NO* on Cu(111), lateral cell area: 0.9 nm²
functional: rev-vdW-DF2
E_ads per adsorbate at 1.1 nm⁻² (average, negative = bound): -1.25 eV
E_ads per adsorbate at 4.4 nm⁻² (average, negative = bound): -1.29 eV
E_ads per adsorbate at 6.7 nm⁻² (average, negative = bound): -1.26 eV
E_ads per adsorbate at 8.9 nm⁻² (average, negative = bound): -1.26 eV
E_ads per adsorbate at 11.1 nm⁻² (average, negative = bound): -1.21 eV
E_ads per adsorbate at 13.3 nm⁻² (average, negative = bound): -1.16 eV

layer of adsorbed NO on the Si-terminated PtSi(011) slab (axes labelled so that b < a < c), lateral cell area: 1.58 nm²
functional: RPBE//rev-vdW-DF2
remark: not checked against measurements; the surface itself rearranges
E_ads per adsorbate at 5.7 nm⁻² (average, negative = bound): -0.69 eV
E_ads per adsorbate at 6.3 nm⁻² (average, negative = bound): -0.64 eV

AlCl-covered Al-terminated RuAl(100), lateral cell area: 1.07 nm²
functional: rev-vdW-DF2
remark: not checked against measurements
E_ads per adsorbate at 0.9 nm⁻² (average, negative = bound): -1.45 eV
E_ads per adsorbate at 3.7 nm⁻² (average, negative = bound): -2.15 eV
E_ads per adsorbate at 4.7 nm⁻² (average, negative = bound): -2.13 eV
E_ads per adsorbate at 5.6 nm⁻² (average, negative = bound): -2.06 eV
E_ads per adsorbate at 6.5 nm⁻² (average, negative = bound): -2.01 eV
E_ads per adsorbate at 8.4 nm⁻² (average, negative = bound): -1.85 eV

adsorbed CH3 on the Si-terminated (112) surface of tetragonal WSi2, lateral cell area: 1.24 nm²
functional: rev-vdW-DF2
remark: not checked against measurements; the surface itself rearranges; may be far too high, as forms that rebuild the surface were set aside
E_ads per adsorbate at 10.5 nm⁻² (average, negative = bound): -1.96 eV

CO* adlayer on HfSi(210) (Si termination, b < c < a), lateral cell area: 1.07 nm²
functional: rev-vdW-DF2
remark: not checked against measurements
E_ads per adsorbate at 0.9 nm⁻² (average, negative = bound): -1.44 eV
E_ads per adsorbate at 3.7 nm⁻² (average, negative = bound): -1.39 eV
E_ads per adsorbate at 5.6 nm⁻² (average, negative = bound): -1.34 eV
E_ads per adsorbate at 7.5 nm⁻² (average, negative = bound): -1.31 eV
E_ads per adsorbate at 9.4 nm⁻² (average, negative = bound): -1.21 eV
E_ads per adsorbate at 11.2 nm⁻² (average, negative = bound): -1.06 eV

an adlayer of CO on Ir(111), 1.03 nm² cell
functional: optB88-vdW//rev-vdW-DF2
remark: at best metastable in rev-vdW-DF2; a forced packing, past saturation
E_ads per adsorbate at 18.4 nm⁻² (average, negative = bound): -0.49 eV

adlayer of AlF on Al-terminated γ-TiAl(110), lateral cell area: 1.37 nm²
functional: rev-vdW-DF2
remark: not checked against measurements; at best metastable in rev-vdW-DF2; lies above a mixture of thinner and denser layers in rev-vdW-DF2
E_ads per adsorbate at 11.0 nm⁻² (average, negative = bound): -1.92 eV

adsorbed NO on the Ni/Si-terminated (111) surface of NiSi, lateral cell area: 1.16 nm²
functional: RPBE//rev-vdW-DF2
remark: not checked against measurements; the surface itself rearranges; at best metastable in rev-vdW-DF2; the program warned about an electronic state
E_ads per adsorbate at 13.0 nm⁻² (average, negative = bound): -0.69 eV

adsorbed PF3 on the Al/Ni-terminated (110) surface of NiAl, lateral cell area: 0.94 nm²
functional: optB88-vdW//rev-vdW-DF2
remark: not checked against measurements
E_ads per adsorbate at 1.1 nm⁻² (average, negative = bound): -1.01 eV
E_ads per adsorbate at 2.1 nm⁻² (average, negative = bound): -1.03 eV
E_ads per adsorbate at 3.2 nm⁻² (average, negative = bound): -1.04 eV
E_ads per adsorbate at 4.3 nm⁻² (average, negative = bound): -1.05 eV
E_ads per adsorbate at 5.3 nm⁻² (average, negative = bound): -0.82 eV

CH3* on Ru(0001), lateral cell area: 1.02 nm²
functional: rev-vdW-DF2
E_ads per adsorbate at 8.8 nm⁻² (average, negative = bound): -2.11 eV
E_ads per adsorbate at 9.8 nm⁻² (average, negative = bound): -1.96 eV
E_ads per adsorbate at 11.8 nm⁻² (average, negative = bound): -1.63 eV

CO* on Rh(211), lateral cell area: 1.07 nm²
functional: rev-vdW-DF2
remark: at best metastable in rev-vdW-DF2; a forced packing, past saturation; may be far too high, as forms that rebuild the surface were set aside
E_ads per adsorbate at 17.8 nm⁻² (average, negative = bound): -1.03 eV

an adlayer of CH3 on Co/Si-terminated CoSi2(110), 1.21 nm² cell
functional: r2SCAN+rVV10//rev-vdW-DF2
remark: not checked against measurements
E_ads per adsorbate at 11.5 nm⁻² (average, negative = bound): -1.65 eV

an adlayer of NH3 on Si-terminated NiSi2(111), 1.15 nm² cell
functional: optB88-vdW//rev-vdW-DF2
remark: not checked against measurements
E_ads per adsorbate at 0.9 nm⁻² (average, negative = bound): -0.75 eV
E_ads per adsorbate at 3.5 nm⁻² (average, negative = bound): -0.52 eV
E_ads per adsorbate at 4.3 nm⁻² (average, negative = bound): -0.42 eV
E_ads per adsorbate at 5.2 nm⁻² (average, negative = bound): -0.32 eV

PF3-covered Si-terminated (10-11) surface of hexagonal MoSi2, lateral cell area: 1.07 nm²
functional: RPBE//rev-vdW-DF2
remark: not checked against measurements
E_ads per adsorbate at 0.9 nm⁻² (average, negative = bound): -0.39 eV
E_ads per adsorbate at 1.9 nm⁻² (average, negative = bound): -0.31 eV
E_ads per adsorbate at 2.8 nm⁻² (average, negative = bound): -0.13 eV

CO* adlayer on TiSi(210) (Si termination, b < c < a), lateral cell area: 0.97 nm²
functional: r2SCAN+rVV10//rev-vdW-DF2
remark: not checked against measurements
E_ads per adsorbate at 1.0 nm⁻² (average, negative = bound): -1.45 eV
E_ads per adsorbate at 2.1 nm⁻² (average, negative = bound): -1.47 eV
E_ads per adsorbate at 4.1 nm⁻² (average, negative = bound): -1.38 eV
E_ads per adsorbate at 6.2 nm⁻² (average, negative = bound): -1.34 eV
E_ads per adsorbate at 8.2 nm⁻² (average, negative = bound): -1.32 eV
E_ads per adsorbate at 9.2 nm⁻² (average, negative = bound): -1.26 eV

C6H6-covered Si-terminated Mo5Si3(110), lateral cell area: 1.68 nm²
functional: rev-vdW-DF2
remark: not checked against measurements
E_ads per adsorbate at 0.6 nm⁻² (average, negative = bound): -0.50 eV
E_ads per adsorbate at 1.2 nm⁻² (average, negative = bound): -0.51 eV
E_ads per adsorbate at 1.8 nm⁻² (average, negative = bound): -0.52 eV
E_ads per adsorbate at 2.4 nm⁻² (average, negative = bound): -0.54 eV
E_ads per adsorbate at 3.0 nm⁻² (average, negative = bound): -0.54 eV
E_ads per adsorbate at 3.6 nm⁻² (average, negative = bound): -0.52 eV

adsorbed CH3 on the Si/Ti-terminated (0001) surface of Ti5Si3, lateral cell area: 1.44 nm²
functional: RPBE//rev-vdW-DF2
remark: not checked against measurements; its magnetic state may differ from rev-vdW-DF2's; the program warned about an electronic state
E_ads per adsorbate at 0.7 nm⁻² (average, negative = bound): -2.50 eV
E_ads per adsorbate at 5.6 nm⁻² (average, negative = bound): -1.68 eV

adsorbed CH3 on the Co/Si-terminated (100) surface of CoSi, lateral cell area: 1.17 nm²
functional: rev-vdW-DF2
remark: not checked against measurements; the surface itself rearranges
E_ads per adsorbate at 11.1 nm⁻² (average, negative = bound): -1.59 eV
E_ads per adsorbate at 11.9 nm⁻² (average, negative = bound): -1.44 eV

NO adlayer on the Sc/Si-terminated ScSi(010) surface (c < a < b), lateral cell area: 1.16 nm²
functional: RPBE//rev-vdW-DF2
remark: not checked against measurements; the surface itself rearranges; the program warned about an electronic state
E_ads per adsorbate at 3.4 nm⁻² (average, negative = bound): -2.60 eV

an adlayer of C6H6 on Al-terminated Al3Ti(110), 1.4 nm² cell
functional: RPBE//rev-vdW-DF2
remark: not checked against measurements; the surface itself rearranges; at best metastable in rev-vdW-DF2; a forced packing, past saturation
E_ads per adsorbate at 4.3 nm⁻² (average, negative = bound): 2.42 eV

CH3* on Ni(111), lateral cell area: 0.85 nm²
functional: rev-vdW-DF2
remark: not checked against measurements
E_ads per adsorbate at 9.4 nm⁻² (average, negative = bound): -1.82 eV
E_ads per adsorbate at 10.6 nm⁻² (average, negative = bound): -1.63 eV

NH3* on W(110), lateral cell area: 1.14 nm²
functional: optB88-vdW//rev-vdW-DF2
remark: at best metastable in rev-vdW-DF2; the program warned about an electronic state
E_ads per adsorbate at 8.8 nm⁻² (average, negative = bound): -0.56 eV

an adlayer of CO on Co(0001), 0.85 nm² cell
functional: rev-vdW-DF2
remark: not checked against measurements; a forced packing, past saturation
E_ads per adsorbate at 15.3 nm⁻² (average, negative = bound): -1.36 eV

C6H6* on Mo(111), lateral cell area: 1.55 nm²
functional: r2SCAN+rVV10//rev-vdW-DF2
remark: not checked against measurements; a forced packing, past saturation
E_ads per adsorbate at 3.2 nm⁻² (average, negative = bound): -1.33 eV